Computed values

formula	space group	case	theory	remark	result
Nb₄N₃	I4/mmm	Cuᵢ diffusion	HSE06 on r²SCAN geometries	not checked against measurements; a lower path may be missing; a hybrid on so coarse a k-mesh is unreliable in a metal	migration energy in the (001) plane 3.73 eV
gaseous Si(NMe2)(OH)	-	name: (dimethylamido)(hydroxo)silicon	PBE0-D3(BJ)//ωB97X-D3(BJ)	not checked against measurements	vertical ionization energy 8.59 eV; adiabatic ionisation potential (AIP) 8.11 eV
gas-phase electron-impact dissociative ionization TaHF + e⁻ → F⁺ + TaH + 2e⁻	-	-	B2GP-PLYP-D3(BJ)//ωB97X-D3(BJ)	not checked against measurements; includes a large, rough spin-orbit shift; a ground state's spin is unsure	thermodynamic threshold energy at 0 K 23.71 eV
amorphous InGaZnO₄ with 6.9 OH groups/nm²	-	Mo atom (in HMoO3; bonded to 3 O, and to O of the surface) of the adsorbed product of the step O-MoO2Cl* + H2O → O-MoO2(OH)* + HCl (earlier: MoO2Cl2 binds at O-H and loses Cl as HCl), coverage 0.86 per nm²	r²SCAN ΔSCF on r²SCAN+rVV10 geometries	its lab check passed, but had no case like this; one small patch, and a learned potential made the glass; the surface is metastable, as it has a lower form; its calibration, in a metal, may not carry over; the product may have lower forms; less sure, as electrons probably drifted into a level that the hole pulls down; functionals disagree widely; less sure for a transition metal in a compound	Mo 3d5/2 XPS binding energy referred to the vacuum level of the surface before adsorption and calibrated to a single measured peak 237.32 eV
methylated amorphous SiO₂ with 2.8 Si-CH₃/nm² and 1.4 OH/nm² (model of SiOCH)	-	reaction Ru(tmm)(CO)3 → Ru(tmm)(CO)2* + CO (Ru(tmm)(CO)3 = tricarbonyl(trimethylenemethane)ruthenium) at a full inhibitor layer of HCOOH (bound by HCOOH + OH* → CHO2* + H2O; 1.4 per nm²), 1.45 nm² cell	r²SCAN+rVV10	not checked against measurements; one patch of a glass that a learned potential made; the slab may have a lower form	energy of the adsorbed products relative to the separated reactants 0.95 eV; energy of the separated products relative to the separated reactants 1.17 eV
AlN (aluminum nitride)	P6₃mc	IDB* inversion domain boundary on (101̄0), with 10×10²⁰ free holes per cm³	r²SCAN	-	expansion normal to the fault plane 0.028 Å
Ca-doped polar orthorhombic ZrO₂ (Pca2₁) with Ca on 3.12% of cation sites and charge-compensating vacancies on 1.56% of O sites	-	(001) film at -3% biaxial strain, one quasi-random Zr31CaO63 cell, single domain, axis 1 the long one and 3 along the polarization as counted from fluorite	r²SCAN	not checked against measurements; functionals disagree widely	e33 -0.25 C m⁻²
free-standing (111) slab of monoclinic (P21/c) Hf₀.₅Zr₀.₅O₂ with 5 cation layers	-	Hf and Zr in alternate planes, with 5 H2O taken up on each face per 49 Å² cell	one-shot HSE06 on r²SCAN+rVV10 orbitals and geometries	not checked against measurements; some molecules are loosely bound and turn easily; sensitive to the arrangement of H; the k-mesh can miss a band edge	IP (surface with the higher vacuum level) 6.22 eV; ionisation energy on the lower-vacuum-level side 6.14 eV; electron affinity χ on the side with the higher vacuum level 0.63 eV; χ (surface with lower E_vac) 0.55 eV; computed E_gap (counting any surface states) 5.59 eV
Rh (rhodium)	Fm3̄m	Brᵢ diffusion, at the highest saddle for diffusion in three dimensions, Br next to 6 Rh, host Rh displaced off the lattice sites	r²SCAN	-	d_min(Br-Rh) 2.15 Å; off-center displacement of Br from the vacancy at the nearest ideal Rh site 1.25 Å; Br hop length 1.64 Å
bare (100) face of TiN	-	C atom (bonded to 3 H and N; one of 8 alike) of intact adsorbed Zr(NMe2)4, coverage 0.86 per nm²	r²SCAN on r²SCAN+rVV10 geometries	-	Bader effective charge of carbon in the ground state 0.35 e; spread of the C 1s initial-state shifts across like atoms (highest minus lowest) 0.60 eV
the aqueous cleavage of the Ge-Ge bond of GeH(GeH3)F-GeH3 (a cluster model of germanium) by HF	-	3 further explicit waters, etchant at 1 mol/L, associative path	B3LYP-D4/C-PCM	this method missed its lab check; ωB97M-V's barriers for Ge and SiGe are far above those from measured etch rates	Gibbs free energy increase at 25 °C between the two points that define the ωB97M-V barrier 155.4 kJ mol⁻¹
a bilayer of α-In2Se3 (fourfold side up) on α-In2Se3 (fourfold side down) in AbBcA BaCcB stacking	-	sites lettered from the bottom, anions in capitals, doped by two symmetric gates, carriers at 300 K, atoms held fixed	LDA	not checked against measurements	proportion of carriers residing in layer 1 from the bottom for a total sheet hole density of 3×10¹³ cm⁻² 0.53; proportion of carriers residing in layer 2 from the bottom for a total sheet hole density of 3×10¹³ cm⁻² 0.47; proportion of carriers residing in layer 1 from the bottom for a total sheet hole density of 1×10¹³ cm⁻² 0.53; proportion of carriers residing in layer 2 from the bottom for a total sheet hole density of 1×10¹³ cm⁻² 0.47; proportion of carriers residing in layer 1 from the bottom for a total sheet hole density of 0.3×10¹³ cm⁻² 0.54; proportion of carriers residing in layer 2 from the bottom for a total sheet hole density of 0.3×10¹³ cm⁻² 0.46
the gas-phase dissociative electron attachment e⁻ + Ti(NMe2)(OH)2 → Ti(NMe2)(OH)⁻ + OH	-	-	PBE0-D3(BJ)//ωB97X-D3(BJ)	not checked against measurements	thermodynamic threshold energy at 0 K 4.86 eV
Cu substituting for Ir at the Σ3 (112)[1-10] symmetric tilt grain boundary in CsCl-type IrAl	-	one solute atom per 0.88 nm²	RPBE	not checked against measurements	Rice-Wang change in work of separation per solute atom, solute at its most stable site on either fracture surface (negative if embrittling) -0.42 eV
Y-doped polar orthorhombic ZrO₂ (Pca2₁) with Y on 6.25% of cation sites and charge-compensating vacancies on 1.56% of O sites	-	(001) film at 0% biaxial strain, one quasi-random Zr30Y2O63 cell, single domain, axis 1 the long one and 3 along the polarization as counted from fluorite	LDA	not checked against measurements	substrate-clamped piezoelectric constant d33,f in the out-of-plane direction -4.40 pm/V
Si₃Ge (P-4m2) with a substitutional C concentration of 7.5×10²⁰/cm³ (2.08% of Si lattice sites)	-	ordered alloy, periodic array of neutral dopants, site beside 4 Si, at the undoped r2SCAN lattice, site symmetry -42m, no spin-orbit coupling	LAK on r²SCAN geometries	not checked against measurements; another form is close in energy, and other methods may prefer it	energy of the conduction valley at 0.33 of the way from Γ to Z relative to the band edge (undoped host) 0.156 eV; change on doping in the energy of the conduction valley at 0.33 of the way from Γ to Z relative to the band edge 0.025 eV